Simulation summary

(100) As2MnNiSr surface (I-4m2), 8.0 Å thin film
functional: DFT-r2SCAN
density of states within about 0.2 eV of the Fermi level: 0.508 states/eV per atom
spin polarisation near the Fermi level: 45.70 %
largest spin moment on one atom: 3.639 μB

BFe6Ge2 (P-62m), silicon dopant on a germanium site (Si_{Ge}), 1-in-6 replacement
functional: DFT-PBEsol
density of states within about 0.4 eV of the Fermi level: 0.678 states/eV per atom
spin polarisation near the Fermi level: -44.23 %
net spin moment of the cell: 37.08 μB
largest spin moment on one atom: 2.249 μB

(001) AgNiO2 surface (C2/c), 9.9 Å thin film
functional: DFT-PBEsol
surface energy: 0.64 J/m²

BiSb3Y4 (I4/mmm)
functional: DFT-PBEsol
remark: doubtful: the average over energy may be far from the value at the Fermi level itself, and can even change the other way
density of states within about 0.4 eV of the Fermi level: 0.171 states/eV per atom